Simulation summary

| formula | case | functional | remark | lower limit of log10 of the uptake rate on Ru(0001) over that on SiO2 (150 °C) | lower limit of log10 of the uptake rate on Ru(0001) over that on SiO2 (250 °C) | lower limit of log10 of the uptake rate on Ru(0001) over that on SiO2 (350 °C) | upper limit of log10 of the uptake rate on Ru(0001) over that on SiO2 (150 °C) | upper limit of log10 of the uptake rate on Ru(0001) over that on SiO2 (250 °C) | upper limit of log10 of the uptake rate on Ru(0001) over that on SiO2 (350 °C) |
|---|---|---|---|---|---|---|---|---|---|
| clean Ru(0001) compared with amorphous SiO2 with an OH density of 4.1 nm⁻² | initial uptake of (benzene)(1,3-cyclohexadiene)ruthenium after the inhibitor acetylacetone (enol) (100 Pa; a layer with a one-molecule gap in each cell wherever it stays), precursor at 10 Pa | transition-state theory on optB88-vdW//r2SCAN+rVV10 (no better than guessing on published processes) | r2SCAN+rVV10 missed its lab check on sticking probabilities; first steps on ideal surfaces, not a film's selectivity; one patch of a glass that a learned potential made; the limits are for a further step that takes 1 s or no time; the slab has a lower form; this approach missed its lab check on selectivity; uptake on Ru(0001) is rough; uptake on SiO2 may be too low | -0.2 | -2.6 | -2.8 | 0.8 | 4.5 | 6.9 |